TaNb2WSe8 in Pmm2 / r2SCAN+D3(BJ) / bulk modulus 49 GPa
C14H24Pb2 in C2/m / PET-MAD-S 1.6+D3(BJ) (machine-learned potential) / bulk modulus 9 GPa
As$_{4}$GePbZn$_{2}$ in No. 121 / MACE-MPA-0 (machine-learned potential) / bulk modulus 55 GPa
MgZn3Se3Te in Amm2 / PET-OMat-S (machine-learned potential) / bulk modulus 49 GPa
LuTe$_{2}$Tl in No. 194 / MACE-MPA-0 (machine-learned potential) / bulk modulus 28 GPa
Al7P2Bi3Sb2 in Cm / PET-MAD-S 1.6 (machine-learned potential) / bulk modulus 54 GPa
Y4Cu2ZnGa in R-3m / PET-OMat-S (machine-learned potential) / bulk modulus 63 GPa
dimolybdenum phosphide in No. 140 / PET-OMAD-S (machine-learned potential) / bulk modulus 254 GPa